1. delafossite AgTaN2 (R-3m): DFT-PBE orientationally averaged effective hole mass (harmonic average) 0.334 m₀
2. Sc2YAl2N5 (R-3m, no. 166): DFT (LDA) (remark: doubtful: the gap is so narrow that the bands may be inverted) orientationally averaged effective hole mass (harmonic average) 0.447 m₀
3. SiO2 (I4_1/amd, no. 141): optB88-vdW (remark: doubtful) orientationally averaged effective hole mass (harmonic average) 2.497 m₀
4. Al5BN6 (P3m1, no. 156), at 5 GPa: r2SCAN+rVV10 orientationally averaged effective hole mass (harmonic average) 0.832 m₀
5. 3R-MoSSe (R3m), +1% uniaxial strain along [11-20]: rev-vdW-DF2 orientationally averaged effective hole mass (harmonic average) 0.820 m₀, energy difference ΔE with respect to the unstrained lattice 1.039 meV/atom, σ (uniaxial, tension positive) 1.710 GPa
6. Mn2SiWO7 (Cm, no. 8): DFT-PBEsol (remark: doubtful) orientationally averaged effective hole mass (harmonic average) 2.872 m₀
7. ZrGe3O8 (P2/m, no. 10): vdW-DF-cx orientationally averaged effective hole mass (harmonic average) 1.578 m₀
8. cubic perovskite SrTiO3, +1% uniaxial strain along [110]: r2SCAN+rVV10 orientationally averaged effective hole mass (harmonic average) 1.151 m₀, energy difference ΔE with respect to the unstrained lattice 1.121 meV/atom, σ (uniaxial, tension positive) 3.020 GPa
9. K5CuS3 (P-62m, no. 189): DFT-PBE (remark: doubtful) orientationally averaged effective hole mass (harmonic average) 5.235 m₀
10. Ag2SnCSiO7 (P2_1/m, no. 11): DFT-PBE (remark: doubtful) orientationally averaged effective hole mass (harmonic average) 4.594 m₀
11. InGa5Al2N8 (I-4m2), -0.5% biaxial strain in the (001) plane: GLLB-SC orientationally averaged effective hole mass (harmonic average) 0.577 m₀
12. SnC2O6 (C222, no. 21): PBEsol+D3(BJ) (remark: doubtful) orientationally averaged effective hole mass (harmonic average) 2.526 m₀